Calculated properties

With r2SCAN+U, we obtain for the sodium barium copper oxide NaBa₁₅Cu₈O₂₄ in No. 5 a net moment of 0.00 μB/atom.

With HSE06 hybrid DFT, we obtain for Y₂SiTe in No. 141 a calculated band gap of 0.00 eV.

With HSE06 hybrid DFT, we obtain for Ag₂CdGeTe₃Se in No. 8 a calculated least direct gap of 0.61 eV.

Calculations on the (001) face of silver thallium telluride Ag₆TlTe₂ in No. 123 with r2SCAN meta-GGA yield a work function of 3.86 eV.

With HSE06+D3, we obtain for In7Sb24BS48 in Cm an energy of formation of -0.29 eV/atom.

With r2SCAN meta-GGA, we obtain for the (101̄0) face of V₄GaGeC₂ in No. 187 (slab: large) an adsorption energy of NH by r2SCAN of -0.71 eV, an adsorption energy of NH2 by r2SCAN of -0.49 eV and an adsorption energy of NH less that of NH2 by r2SCAN of -0.22 eV.

With r2SCAN+rVV10, we obtain for the (0001) surface of Sn2Sb2Se5 in P-3m1 an ionization energy of 5.34 eV.

With DFT (PBEsol), we obtain for LiNbO3-type ZnSnO3 in R3c a density of 6.84 g/cm³ and an energy above competing phases of 30 meV/atom.